MoO₂(OH)-OMoO₂OH cluster model of MoO₃ at the second transition state of molybdenum–oxygen bond scission by HF₂⁻ in aqueous medium, 2 further explicit waters, etchant at 1 mol/L, a path on which the metal first binds the new group; at this point: Mo-F forms and H transfer by ωB97M-V/SMD//B3LYP-D4 => Wiberg bond index (WBI) for the Mo-O bond to the departing group 0.67, IAO partial charge of the central Mo 1.93 e, intrinsic atomic orbital (IAO) charge of the departing oxygen -0.82 e, Mo-F Wiberg bond order (forming bond) 0.12